Formula & Case & Theory & Remark & Length of the new C-Al bond in the product [Å] \\
\hline
AlF3 (amorphous) & ligand transfer F* + AlCl(CH3)2 → CH3* + AlFCl(CH3), which hands CH3 to a top Al atom (originally bonded to 5 F), simulation cell with a 1.39 nm² cross-section parallel to the surface & r2SCAN+rVV10 & one site of one small amorphous model & 1.92 \\
AlOF (amorphous) & ligand transfer F* + Al(CH3)3 → CH3* + AlF(CH3)2, which hands CH3 to a top Al atom (originally bonded to 4 F and 2 O), simulation cell with a 1.39 nm² cross-section parallel to the surface & r2SCAN+rVV10 & one site of one small amorphous model; the starting site has a lower form & 1.93 \\
fluorinated (0001)-oriented alpha-phase Al2O3, fluorine areal density 10.2×10¹⁴ cm⁻² & ligand transfer F* + AlCl(CH3)2 → CH3* + AlFCl(CH3), which hands CH3 to a top Al atom (originally bonded to 2 O and 2 F), simulation cell with a 1.37 nm² cross-section parallel to the surface & r2SCAN+rVV10 & the starting site has a lower form & 1.91 \\